formula	symmetry	method	calculated band gap [eV]
CuGeSSe	Pmn2₁	r²SCAN+rVV10	0.00